Calculated properties

Compound; Symmetry; Method; Calculated maximum gap around the Fermi energy [eV]; Calculated HOMO-LUMO gap [eV]
Ba3SiCl2; Immm; PBE0; 0.743; 0.743